Simulation summary

We ran RPBE//rev-vdW-DF2 on H₂_ad → 2 H_ad on Ru(0001) with a preadsorbed I layer of 5.9 atoms nm⁻² (1.02 nm² cell) (remark: not checked against measurements) and found that its reaction energy at infinite separation of the adsorbed species is -0.19 eV.